Simulation summary

D022 VNi3 [I4/mmm] was studied in PBEsol, where its resistivity at 300 K of a square wire 8 nm wide equals 26.8 μΩ cm.